## orthorhombic Ca4 Se1 Te3 in Cmmm
r2SCAN results
ε(0): 12.0

## 3R-YCuO2, biaxially strained by -1% in the (11-20) plane
r2SCAN results
ε(0): 10.2

## cubic Ba2 Ga1 O6 Sb1 in Fm-3m
r2SCAN results
remark: doubtful
ε(0): 18.6

## Sc2InAl2N5 in C2/m, +2% biaxial strain in the (001) plane, other dimensions held
PBEsol results
ε(0): 80.9

## cubic Hf1 Mg6 O8 in Fm-3m
r2SCAN results
ε(0): 11.6

## trigonal Cs2 F6 Pb1 in P-3m1
PBEsol results
ε(0): 8.3

## cubic lithium hexahydridoplatinate(IV) in Fm-3m, biaxially strained by +3.6% in the (001) plane
r2SCAN results
ε(0): 15.8

## cubic magnesium orthogermanate in Fd-3m, (001) plane strained biaxially by +2%, remaining dimensions unchanged
PBEsol results
ε(0): 9.3

## hexagonal Br1 F2 Na1 in P63/mmc, 4 GPa
r2SCAN results
ε(0): 5.3

## orthorhombic Cs2 Pd3 Se4 in Fmmm
r2SCAN results
ε(0): 9.5
experiment: Cs2 Pd3 Se4 (monoclinic, Cs2Pd3S4 type, C2/m): static permittivity 8 (approximate value)

## CsHO in Cmc21
r2SCAN results
ε(0): 11.7

## hexagonal Mg1 Se3 Zn2 in P63mc
PBEsol results
ε(0): 9.2

## triclinic Al1 P1 S3 Se1 in P1
PBEsol results
ε(0): 8.4

## monoclinic Mg4 S2 Se1 Te1 in Pm
r2SCAN results
ε(0): 7.0

## monoclinic Bi2 Ca1 O4 in C2/m
PBEsol results
ε(0): 27.0

## tetragonal Cd1 K1 Na1 Se2 in I-4m2
PBEsol results
remark: doubtful
ε(0): 17.5

## trigonal Ca1 F6 Na1 Sc1 in P3
r2SCAN results
ε(0): 11.3

## MgCd2Be2Te5 in I-4m2
PBEsol results
ε(0): 10.1

## rhombohedral La2 O6 Sc1 Y1 in R3
r2SCAN results
ε(0): 20.9

## trigonal Ag2 F6 Sn1 in P-31m
SG4 results
remark: doubtful
ε(0): 7.4

## scheelite-type lutetium orthovanadate in I41/a, biaxially strained by +2.4% in the (110) plane
PBEsol results
ε(0): 18.2

## monoclinic Al4 Bi1 In1 Sb4 in Cm
PBEsol results
remark: doubtful
ε(0): 15.6

## zinc blende aluminum arsenide in F-43m
r2SCAN results
ε(0): 10.2
experiment: static permittivity 10 (zincblende, low frequency)

## rocksaline MgMoN2, -1% [0001] uniaxial strain
r2SCAN results
ε(0): 15.1